Calculated properties

r2SCAN predicts that hexagonal FeB₂ (P6/mmm) has a shear modulus G of 124 GPa and a modulus of elasticity in tension of 312 GPa.
r2SCAN predicts that tetragonal ZnAu₂Ni (P4/mmm) has a shear modulus G of 46 GPa and a modulus of elasticity in tension of 127 GPa.